First-principles data

formula & case & theory & remark & ionization potential [eV] \\
\hline
MnP$_{2}$SnSeS$_{5}$ & freestanding sheet & r2SCAN meta-GGA & doubtful & 5.43 \\
Ga$_{2}$PAs & (100) slab, ~8 Å thick ({11-20} of the parent hexagonal lattice), outermost As replaced by Sb & HSE06@PBE & - & 5.52 \\